DFT results

monoclinic ordered Ga<sub>0.25</sub>Al<sub>0.75</sub>P<sub>0.25</sub>As<sub>0.75</sub> [Cm], -1% biaxial strain parallel to (010) / PBEsol / lowest Γ-point phonon frequency excluding acoustic modes (imaginary reported as negative): 65.37 cm⁻¹ / average electronic part of the relative permittivity: 9.918 / mean long-wavelength refractive index: 3.149
hexagonal MnCoGe [P63/mmc] / r2SCAN / lowest Γ-point phonon frequency excluding acoustic modes (imaginary reported as negative): -72.90 cm⁻¹